DFT results

* low-density amorphous InGaZnO<sub>4</sub> (5.53 g/cm³), O atom (bonded to 1 In and 3 Zn at 1.94 to 2.12 Å), defect-free, quenched sample 7: DFT-r2SCAN (remark: such values missed their lab check; a learned potential made the glass) oxygen-17 quadrupolar coupling C_Q 3.31 MHz, asymmetry parameter η of the electric field gradient tensor 0.17